Computed values

crystal & symmetry & functional & hole mass (harmonic mean over directions) [m_e] \\
\hline
PbHgSSe & No. 186 & r2SCAN & 1.426 \\